Computed values

r2SCAN run on Ti3W3Al2C4 (P3m1), -1.6% uniaxial strain along [0001] finished: density of states within about 0.4 eV of the Fermi level = 0.362 states/eV per atom, energy relative to the unstrained cell = 3.204 meV/atom, uniaxial stress, positive in tension = -5.178 GPa
r2SCAN run on Fe2Co3Ga (Cmmm) (remark: doubtful: it includes the strain energy of another functional's geometry) finished: formation energy = -0.24 eV/atom
r2SCAN run on MgScRhPt (F-43m) finished: lattice constant a = 6.354 Å, density = 9.509 g/cm³, mean distance to the nearest neighbour = 2.751 Å
HISS run on BaNiPb2 (Cmcm) finished: volume = 27.8 Å³/atom
PBEsol run on Tl3AsSe3 (R3m), +2.25% uniaxial strain along [1-100], other dimensions held (remark: doubtful) finished: mean electronic relative permittivity = 13.68, long-wavelength refractive index (mean over directions) = 3.699; vs expt.: unstrained Tl3AsSe3 (R3m): refractive index = 3.15 (single crystal, at 3390 nm, light polarisation listed as perpendicular, [100] acoustic wave)
PET-OMat-S (machine-learned potential) run on TaCu2In (P4/mmm) finished: elastic constant C44 = 74.46 GPa, Poisson's ratio (Hill average) = 0.319, longitudinal speed of sound in a polycrystal = 4.095 km/s, transverse speed of sound in a polycrystal = 2.113 km/s, elastic Debye temperature = 279.9 K
LDA run on RhCo3N (Pm-3m) finished: net magnetic moment = 1.12 μB/atom
PBEsol run on La3Ag2NiSn3 (P-62m) finished: volume = 23.9 Å³/atom